First-principles data

the gas-phase reaction [ZnMe(OiPr)]2 → 2 ZnMe(OiPr) was studied in a collision-limit estimate on r2SCAN-D4//PBE0-D3(BJ) (remark: not checked against measurements), where its upper bound on log10(k∞/s⁻¹) at 200 °C equals 2.5, its upper bound on log10(k∞/s⁻¹) at 300 °C equals 5.5 and its upper bound on log10(k∞/s⁻¹) at 400 °C equals 7.6.
(Al, F) co-substituted perovskite CaTiO3 (1 Al on Ti sites and 1 F on O sites per 8 formula units) (most favorable arrangement found, cell and ions relaxed, space group P1, referred to pseudo-cubic axes a ≤ b ≤ c) was studied in PBEsol (remark: not checked against measurements), where its a-axis lattice constant equals 3.779 Å, its b equals 3.792 Å, its unit-cell dimension c equals 3.818 Å, its volume per f.u. equals 54.70 Å^3, its ⟨B–X–B⟩ angle (B = octahedral cation, X = bridging anion) equals 154.1 degrees and its maximum lattice angle deviation from 90° equals 1.1 degrees.
Within scalar-relativistic MP2, the N + Mo system (two neutral atoms in free space) (b = 0 trajectory on the lowest electronic state found, as a function of relative translational energy) (remark: not checked against measurements) is found to have a r_min at 1 eV of 1.266 Å, a r_min at 3 eV of 1.232 Å, a r_min at 10 eV of 1.143 Å, a r_min at 30 eV of 1.007 Å, a r_min at 100 eV of 0.817 Å and a r_min at 300 eV of 0.627 Å.
Within LDA, perovskite-phase CaTiO3 with 2 tantalum substituted for titanium and 1 calcium vacancy for every 8 formula units (most favorable arrangement found, cell and ions relaxed, space group P1, referred to pseudo-cubic axes a ≤ b ≤ c) (remark: not checked against measurements) is found to have an a-axis lattice constant of 3.778 Å, a b of 3.783 Å, a unit-cell dimension c of 3.804 Å, a volume per f.u. of 54.36 Å^3, a ⟨B–X–B⟩ angle (B = octahedral cation, X = bridging anion) of 153.0 degrees and a maximum lattice angle deviation from 90° of 1.3 degrees.
Within DD-RSH-CAM, interstitial O in Si2CN4 (Aea2) (remark: a lower state may be missing; this method missed its lab check) is found to have a (0/2-) level relative to the valence band maximum of 3.95 eV and a (0/2-) level's depth below the conduction band minimum of 3.52 eV.
Within r2SCAN+rVV10, a 4-atom Co cluster on bare ZrN(100) (lowest flat-lying form) is found to have a minimum intra-cluster Co-Co bond length of 2.41 Å, a distance to the nearest surface N atom of 1.92 Å, a Bader charge transfer from the cluster to the support (positive when the cluster loses electrons) of -0.55 e, a μ_spin(cluster), Hirshfeld of 6.8 Bohr magnetons and a cluster–support adhesion energy, E_adh (gas-phase cluster fixed in the adsorbed geometry as reference, positive for binding) of 7.61 eV.
Within ωB97X-D3(BJ), the gas-phase protolysis Pt(CH3)3Cp + HCOOH → Pt(HCOO)(CH3)2Cp + CH4 is found to have a r(Pt–O) for the bond formed in the first product of 2.05 Å, a Pt-O Mayer BO (bond formed, product 1) of 0.62, a Pt Hirshfeld charge (first product) of 0.55 e, a d(H–C) of the new bond in the second product of 1.10 Å and a Mayer bond order of the new H-C bond in the second product of 1.00.
Within r2SCAN, interstitial O in amorphous In-Ga-Zn oxide (In:Ga:Zn = 1:2:1) (at a site where it rests at charge 0 as a peroxide ion, with O bonded to Ga at 1.87 Å, Zn at 2.22 Å, and O bonded to Zn at 1.96 Å, In at 2.15 Å, Fermi level at the conduction band minimum, against ½O2) (remark: a learned potential made the glass; not checked against measurements, and a related check on crystals missed; a single hole may be bound too weakly; one site in one model) is found to have a defect formation energy E^f[X^q] for q = -1 of 0.52 eV.